| crystal | space group | case | theory | remark | result |
|---|---|---|---|---|---|
| SrMnPb | P4/nmm | on the lattice of SrMnGe | GGA-PBEsol | - | average nearest-neighbor distance 2.818 Å; ⟨d⟩ from the Pb site to its 4 NNs 2.661 Å |
| TiMnRh₂ | P4/mmm | on the lattice of TiMnCo2 | GGA-PBEsol | - | average nearest-neighbor distance 2.491 Å; ⟨d⟩ from the Rh site to its 14 NNs 2.656 Å |
| HfV₆P₄ | P6̄m2 | on the lattice of HfCr6P4 | r²SCAN | - | average nearest-neighbor distance 2.346 Å; V-site bond distance averaged over the first neighbor shell 2.490 Å |
| Na₂ZnGeTe₄ | I4̄ | on the lattice of Na2ZnSnTe4 | HSE | - | average nearest-neighbor distance 2.767 Å; ⟨d⟩ from the Ge site to its 4 NNs 2.611 Å |
| VCrMo2C2N2 | P-3m1 | on the lattice of TiCrMo2C2N2 | r²SCAN | - | average nearest-neighbor distance 2.116 Å; ⟨d⟩ from the V site to its 6 NNs 2.119 Å |
| Sc₄Ni₆SiGe | P3̄m1 | +1.6% uniaxial strain along [11-20], other dimensions held | r²SCAN | - | average nearest-neighbor distance 2.527 Å; shortest Ge nearest-neighbour distance 2.458 Å; distance from germanium to the furthest atom in its first coordination sphere 2.466 Å |
| LiLa₂FeO₆ | R3̄ | +1.5% uniaxial strain along [0001], other dimensions held | HSE | not the ground state | average nearest-neighbor distance 1.978 Å; shortest O nearest-neighbour distance 1.836 Å; distance from oxygen to the furthest atom in its first coordination sphere 2.050 Å |
| Ta₄CrC₄ | I4/m | on the lattice of Ta4NbC4 | r²SCAN | - | average nearest-neighbor distance 2.085 Å; ⟨d⟩ from the Cr site to its 4 NNs 2.183 Å |
| HfTiGe | P4/nmm | +3% biaxial strain in the (110) plane, other dimensions held | r²SCAN | - | average nearest-neighbor distance 2.741 Å; shortest Hf nearest-neighbour distance 2.781 Å; distance from hafnium to the furthest atom in its first coordination sphere 2.872 Å |
| FeInO4 | I41md | on the lattice of FeAlO4 | r²SCAN | - | average nearest-neighbor distance 1.761 Å; ⟨d⟩ from the In site to its 6 NNs 1.969 Å |
| K2NiF4-type Rb₂NiF₄ | - | spins up-up-down | GGA-PBEsol | - | average nearest-neighbor distance 2.243 Å |
| NbVN₂ | Pmm2 | +1.5% uniaxial strain along [010], other dimensions held | r²SCAN | - | average nearest-neighbor distance 2.138 Å; shortest N nearest-neighbour distance 2.112 Å; distance from nitrogen to the furthest atom in its first coordination sphere 2.190 Å |